In7GaBi4 (space group C2/m) | r2SCAN+rVV10 | absorption of a small sphere in water (400 to 700 nm) 12 μm²/μm³ | absorption of a small sphere in water (700 to 1350 nm) 3.1 μm²/μm³